DFT results

Compound  Case  Functional  Remark  Mixing enthalpy ΔH$_{mix}$ with respect to GeSe and GeS in the same 2D structure [meV atom⁻¹]
ordered GeSe$_{0.25}$S$_{0.75}$  two-dimensional structure  HSEsol  doubtful: it includes the strain energy of another functional's geometry  4.298
Ge2SeS  sheet  WC  doubtful: it includes the strain energy of another functional's geometry  7.495
ordered GeSe$_{0.75}$S$_{0.25}$  two-dimensional structure  DFT (PBE)  doubtful: it includes the strain energy of another functional's geometry  2.253